compound, case, method, remark, zero phonon line (hole capture at charge +3) [eV], relaxation energy (hole capture at charge +3) [eV], mean phonon energy (hole capture at charge +3) [meV], lower bound on the Huang Rhys factor (hole capture at charge +3), classical barrier to nonradiative capture (hole capture at charge +3) [eV], emission peak if radiative (hole capture at charge +3) [eV]
21R-silicon carbide, Si_i, r2SCAN with HSE06 band edges, further charges may be stable, 1.49, 0.19, 92, 2.0, 2.25, 1.30